| formula | system | functional | remark | result |
|---|---|---|---|---|
| conversion of aqueous [Pb(NH₃)(H₂O)₅]²⁺ to [Pb(NH₃)(OH)(H₂O)₂]⁺ and H⁺ accompanied by loss of 2 H₂O molecules | - | r²SCAN-D4/SMD//B3LYP-D4 with no outer waters and a literature proton hydration energy | the same calculation in ωB97M-V/SMD missed its lab check; the method's mean absolute error on like measurements is 4.0 log units | acidity constant pK_a at 25 °C 5.3 |
| alpha-quartz GeO₂ | oxygen vacancy complexed with the oxygen vacancy (V_O–V_O), charge -1, spin 1/2, about C2 symmetry | PBEsol on HSE06 geometries | - | spin population summed over all Ge atoms 0.60 electrons; spin population summed over all O atoms 0.40 electrons |
| gas-phase ion-pair process e⁻ + Nb(NH₂)₃ → Nb(NH₂)₂⁺ + NH₂⁻ + e⁻ | - | PBE0-D3(BJ)//ωB97X-D3(BJ) | not checked against measurements | minimum energy thermochemically required for the reaction at 0 K 9.59 eV |
| amorphous In-Ga-Zn oxide (In:Ga:Zn = 5:1:6) | O atom (neighbours Zn at 1.87 Å (which has 4 O), In at 2.03 Å (5 O), In at 2.14 Å (6 O); 2.9 Å from the defect) at an O vacancy (charge +2; the missing O was bonded to 2 In and 1 Ga; nearest metals In at 2.2 Å, Ga at 2.5 Å, Zn at 3.2 Å, Zn at 3.3 Å and In at 3.3 Å) | HSE06 on r²SCAN geometries | such values missed their lab check; a learned potential made the glass; includes a lasting rearrangement of the glass | ¹⁷O C_Q 3.74 MHz; quadrupole asymmetry parameter η 0.89 |
| isolated neutral Sb–I atom pair | lowest electronic state found, positive if the I end is positive | scalar-relativistic r²SCAN | - | dipole moment function μ(R) at R = 0.35 Å 2.37 D; dipole moment function μ(R) at R = 0.4 Å 3.77 D; dipole moment function μ(R) at R = 0.45 Å 0.44 D; dipole moment function μ(R) at R = 0.5 Å 0.21 D; dipole moment function μ(R) at R = 0.6 Å -0.01 D; dipole moment function μ(R) at R = 0.7 Å 0.38 D |
| gas-phase reaction PhEt → cyclo[C(CHCH3)CHCHCHCHCH] + H | PhEt: ethylbenzene | r²SCAN-D4//PBE0-D3(BJ) | not checked against measurements | reaction enthalpy Δ_rH at T = 298 K 338.8 kJ/mol |
| zincite (ZnO) | migration of the sodium interstitial, path: the lowest for long-range travel within one plane, charge +1 | HSE06 | a rival form or path lies close; not checked against measurements | pressure derivative of the migration barrier, dE_m/dP 5.5 Å^3; dE_m/dε for in-plane biaxial strain, (001) plane (ε > 0 in tension) 76 meV/%; (∂E_m/∂ε)_min over orientations, uniaxial stress along [100], tension positive 21 meV/%; largest (most positive) strain coefficient of the migration energy among orientations, under uniaxial tension along [100] 22 meV/% |
| regular Si-Si bond + H near the SiO₂/Si(001) interface (model 3) | 1.6 Å into the Si from interface 1 | HSE06 | one site in one model; shallow levels aren't counted; the passivant doesn't stay bonded at the defect; the defect moves or rebonds away from this site | equilibrium charge state at E_F = E_VBM of Si 1 e; q(E_F = E_C), Si -1 e |